r2SCAN+rVV10 gives Sr2PtO3 [Pmm2] a volume of 15.2 Å³ per atom.